Calculated properties

Task: estimate the r2SCAN+U result for tetragonal Pb<sub>2</sub>FeVO<sub>6</sub> (space group I4mm, No. 107).
Answer: total magnetic moment per atom 0.00 Bohr magnetons per atom

Q: What does r2SCAN+rVV10 give for cubic Rb<sub>2</sub>CeBr<sub>6</sub> (space group Fm-3m, No. 225)?
A: The computed E<sub>g</sub>^dir is 1.44 eV.

Q: What does HSE06 hybrid DFT give for SrMn2Sb2 (space group I41md)?
A: The computed E<sub>g</sub>^dir is 1.12 eV and the calculated density is 5.02 g/cm^3.

Q: What does r2SCAN meta-GGA give for trigonal La<sub>2</sub>O<sub>2</sub>Se (space group P-3m1, No. 164)?
A: The bulk modulus is 97 GPa.

Q: What does r2SCAN meta-GGA give for Ca2MnSbO6 (space group P21/c)?
A: The calculated density is 5.04 g/cm^3.

Q: What does r2SCAN meta-GGA give for SrZnBiF (space group P4/nmm)?
A: The total magnetic moment per atom is 0.00 Bohr magnetons per atom.

Q: What does HSE06 hybrid DFT give for orthorhombic NaSr<sub>5</sub>Si<sub>2</sub>Bi (space group Imm2, No. 44)?
A: The computed electronic band gap is 1.01 eV.

Task: estimate the r2SCAN meta-GGA result for BeV2SiO8 (space group P-4).
Answer: decomposition energy (negative if stable) 30 meV atom⁻¹

Q: What does HSE06 hybrid DFT give for orthorhombic La<sub>2</sub>HgF<sub>8</sub> (space group Immm, No. 71)?
A: The computed electronic band gap is 5.57 eV.

Q: What does an optimally tuned hybrid (PBE-based, with a spin-orbit correction) give for monoclinic Rb<sub>2</sub>PH<sub>2</sub> (space group Cm, No. 8)?
A: The computed E<sub>g</sub>^dir − E<sub>g</sub> (optimally tuned hybrid) is 0.00 eV.

Q: What does DFT (PBE) give for triclinic Mn<sub>2</sub>F<sub>5</sub> (space group P-1, No. 2)?
A: The heat of formation is -2.40 eV/atom.

Q: What does PBE0 give for rhombohedral LiBaCl<sub>3</sub> (space group R-3c, No. 167)?
A: The computed electronic band gap is 7.13 eV.

Task: estimate the r2SCAN meta-GGA result for TiPdSn (space group Pnma) (no spin).
Answer: calculated density 8.35 g/cm^3, crystal binding energy relative to isolated atoms 4.50 eV/atom and N(E<sub>F</sub>) 0.185 per eV per atom

Task: estimate the HSE06 hybrid DFT result for trigonal Fe(OH)<sub>2</sub> (space group P-3m1, No. 164).
Answer: computed electronic band gap 2.90 eV

Q: What does HSEsol give for tetragonal MgPo (space group P4<sub>2</sub>/mnm, No. 136)?
A: The mean atomic volume is 37.7 Å^3/atom.

Task: estimate the r2SCAN meta-GGA result for rhombohedral Li<sub>8</sub>VO<sub>6</sub> (space group R-3, No. 148).
Answer: calculated density 2.78 g/cm^3, decomposition energy (negative if stable) 42 meV atom⁻¹ and crystal binding energy relative to isolated atoms 4.46 eV/atom